Calculated properties

## HoAs2O4Cl (No. 123)
LDA+U+SOC results
largest on-site spin moment: 3.790 Bohr magnetons
maximum absolute m_orb over all atomic sites: 5.023 Bohr magnetons

## AlKTe2 (No. 66)
SCAN+rVV10 results
calculated min. direct gap: 2.145 eV

## Bi4Hf5 (No. 87), +1.6% isotropic strain within the (001) plane
r2SCAN+rVV10 results
density of states within about 0.2 eV of the Fermi energy: 0.842 states/eV per atom

## chalcopyrite CuAlS2 (I-42d), -0.5% biaxial strain in the (001) plane
GGA-PBEsol results
effective mass of electrons: 0.21 m0
expt.: unstrained CuAlS2 (I-42d): electron mass 0.12 m_e (single crystal, exciton reflectivity analysis)

## Mg3Au2Zn (Cmmm)
TM results
remark: doubtful: it includes the strain energy of another functional's geometry
formation enthalpy: -0.35 eV per atom

## NdOI (No. 129)
HISS results
net spin moment: 1.00 μ_B/atom

## Pb3MgS2SeTe (No. 107)
SCAN+rVV10 results
remark: doubtful: it includes the strain energy of another functional's geometry
formation enthalpy: -0.68 eV per atom

## Co4Pt5Cu (P4/mmm), +3% biaxial strain in the (001) plane
LDA results
net spin moment: 0.94 μ_B/atom

## Ga3InN3Sb (No. 156)
PET-OMAD-S (machine-learned potential) results
remark: doubtful: the cell is unstable against strain in DFT
second-order elastic constant C11: 168.7 GPa
second-order elastic constant C12: 72.74 GPa
second-order elastic constant C13: 37.12 GPa
second-order elastic constant C33: 132.7 GPa
second-order elastic constant C44: -13.86 GPa

## Sn2MgLu (No. 129)
HSE results
lowest optical-branch frequency at the BZ center (negative for an imaginary mode): 54.72 cm⁻¹

## HgAg2SiSe3Te (No. 8), -1.5% isotropic strain within the (010) plane
HSE results
calculated bandgap: 0.86 eV

## Ni2CoTa (No. 59)
SevenNet-l3i5 (machine-learned potential) results
isotropic shear modulus μ (Hill approximation): 57.98 GPa
isotropic Young's modulus in the Voigt–Reuss–Hill (VRH) scheme: 158.7 GPa
energy difference ΔE with respect to the Amm2 phase: 7.00 meV atom⁻¹
Hill-averaged Poisson ratio: 0.369
v_L (polycrystal): 4.789 km/s
v_t (polycrystal): 2.183 km/s

## Sn2Ge (No. 225)
r²SCAN results
average volume per atom: 27.6 Å^3/atom

## Y3Sb2Se (Immm)
SG4 results
average volume per atom: 26.7 Å^3/atom

## ZnAu5Sr (No. 119)
HSE results
calculated bandgap: 0.00 eV

## SnInNi3S2 (No. 166), -1.5% isotropic strain within the (0001) plane
r²SCAN results
(0001) out-of-plane strain: 1.018 %